First-principles data

chlorine-passivated silicon (001) 2×1 surface at −1.5% strain parallel to the surface, reaction H(g) + Cl* → HCl(g) (abstraction by a radical) at a surface Si atom, 2.29 nm² simulation cell by RPBE//r2SCAN+rVV10 (remark: not checked against measurements) => adsorption energy before reaction (negative if bound) 0.04 eV, reaction energy (from the separated reactants to the separated products) -0.74 eV, reaction energy (from the separated reactants to the adsorbed products, before desorption) -0.70 eV, desorption energy of the gaseous product -0.04 eV
α-quartz SiO2(0001) with 9.7 geminal silanols per nm², etch step (*O)2SiF2 + HCOOH(g) → (*O)SiF2(OCHO) + *OH (HCOOH breaking the Si-O back bond), 1.44 nm² cell by r2SCAN+rVV10 (remark: not checked against measurements) => adsorption energy before reaction (negative if bound) -0.78 eV, reaction energy (from the separated reactants to the product) 0.57 eV, reaction energy (from the separated reactants to the product, at the best site found) 0.05 eV
Si0.5Ge0.5(100)-(2×1), with one F on each dimer atom, etch step (*Si)2(*SiF)GeF + HF(g) → (*Si)2GeF2 + *SiHF (HF breaking the Ge-Si dimer bond), at a site where one Ge atom starts bonded to F at 1.74, Si at 2.40, Si at 2.41, Si at 2.46 Å, 1.22 nm² cell by RPBE//r2SCAN+rVV10 (remark: not checked against measurements; one random arrangement of the alloy) => adsorption energy before reaction (negative if bound) -0.01 eV, reaction energy (from the separated reactants to the product) -0.18 eV
clean Si(001)-2×1, reaction GeH4(g) → GeH3* + H* (dissociative adsorption; GeH3 goes to the C atom and H to the Si atom) at the two atoms of one dimer (bare Si and bare C), 2.36 nm² cell by rev-vdW-DF2//r2SCAN+rVV10 (remark: not checked against measurements) => adsorption energy before reaction (negative if bound) -0.41 eV, reaction energy (from the separated reactants to the product) -1.89 eV, reaction energy (from the separated reactants to the product, at the best site found) -2.32 eV
otherwise H-covered Ge(110), reaction H2S(g) → SH* + H* (dissociative adsorption) at two bonded surface atoms (bare Ge and bare Ge), 1.36 nm² cell by HSE06-D3(BJ)//r2SCAN+rVV10 (remark: not checked against measurements) => adsorption energy before reaction (negative if bound) -0.81 eV, reaction energy (from the separated reactants to the product) -1.92 eV
otherwise clean GaAs(001)-c(4×4)α, reaction H2(g) + CH3* → H* + CH4(g) (exchange with a surface group; the molecule's H atom bonds to the surface group's C atom, and the rest of the molecule stays on the surface) at a surface Ga atom, a neighbouring As bears H, the dimer is the middle one of its block, 1.28 nm² cell by HSE06-D3(BJ)//r2SCAN+rVV10 (remark: not checked against measurements) => adsorption energy before reaction (negative if bound) -0.07 eV, reaction energy (from the separated reactants to the separated products) -0.30 eV, reaction energy (from the separated reactants to the adsorbed products, before desorption) -0.50 eV, desorption energy of the gaseous product 0.20 eV